Formula; Space group; System; Theory; Remark; Result
orthorhombic InSb₃Se₂Te₄; Imm2; -; DFT-PBEsol; -; volume 28.4 Å³ per atom
Nb2MoAl7Co; Cm; -; r2SCAN+rVV10; -; volume 15.0 Å³ per atom
orthorhombic AgAuTi₂; Pmm2; -; SCAN+rVV10; doubtful: it includes the strain energy of another functional's geometry; energy of formation -0.36 eV per atom
orthorhombic CoY; Cmcm; -3% [100] uniaxial strain, lateral dimensions fixed; mBEEF; -; "density of states within about 0.2 eV of the Fermi level 0.849 states/eV per atom; mean Fermi velocity 1.945 10⁵ m/s; energy relative to the unstrained cell 6.912 meV/atom; uniaxial stress, positive in tension -3.435 GPa"